{"compound": "ilmenite-type MgGeO3", "system": "temperature: 300", "method": "Boltzmann equation in r2SCAN", "average lattice thermal conductivity at 300 K from the Boltzmann transport equation with r2SCAN [W/m-K]": 16.97, "lattice thermal conductivity along the least conductive direction at 300 K (r2SCAN) [W/m-K]": 14.66, "anisotropy factor κ_lat(max)/κ_lat(min) at T = 300 K from the BTE with the r2SCAN meta-GGA": 1.24, "⟨Γ/ω⟩ (phonon BTE, r2SCAN, 300 K) [%]": 1.16, "off-diagonal share of the lattice thermal conductivity at 300 K from r2SCAN Boltzmann transport [%]": 2.15}
{"compound": "orthorhombic AgCd2BS4", "space_group": "Pmn2_1, no. 31", "system": "temperature: 300", "method": "Boltzmann equation in r2SCAN", "average lattice thermal conductivity at 300 K from the Boltzmann transport equation with r2SCAN [W/m-K]": 1.45, "lattice thermal conductivity along the least conductive direction at 300 K (r2SCAN) [W/m-K]": 1.31, "anisotropy factor κ_lat(max)/κ_lat(min) at T = 300 K from the BTE with the r2SCAN meta-GGA": 1.16, "⟨Γ/ω⟩ (phonon BTE, r2SCAN, 300 K) [%]": 2.76, "off-diagonal share of the lattice thermal conductivity at 300 K from r2SCAN Boltzmann transport [%]": 7.78}
{"compound": "Mg5CdO6", "space_group": "P-3m1", "system": "temperature: 300", "method": "Boltzmann equation in r2SCAN", "average lattice thermal conductivity at 300 K from the Boltzmann transport equation with r2SCAN [W/m-K]": 13.58, "lattice thermal conductivity along the least conductive direction at 300 K (r2SCAN) [W/m-K]": 6.87, "κ_ph anisotropy (most conductive over least conductive direction) at T = 300 K in r2SCAN": 2.46, "mode-averaged phonon linewidth normalized by frequency at 300 K with the r2SCAN meta-GGA [%]": 1.2, "off-diagonal share of the lattice thermal conductivity at 300 K from r2SCAN Boltzmann transport [%]": 5.13}
{"compound": "orthorhombic CuMgInTe3", "space_group": "C222_1, no. 20", "system": "temperature: 300", "method": "Boltzmann equation in r2SCAN+rVV10", "average lattice thermal conductivity at 300 K from the Boltzmann transport equation with r2SCAN [W/m-K]": 6.40, "smallest principal value of the lattice thermal conductivity tensor at 300 K from r²SCAN with van der Waals interactions [W/m-K]": 5.06, "lattice thermal conductivity anisotropy κ_max/κ_min at 300 K (dispersion-corrected r2SCAN)": 1.4, "mean phonon Γ/ω (r2SCAN+vdW, 300 K) [%]": 1.4, "off-diagonal share of the lattice thermal conductivity at 300 K from r2SCAN Boltzmann transport [%]": 1.68}